DFT results

According to r²SCAN, BaGaO5ScSr [No. 9] has a volume of 15 Å³ per atom.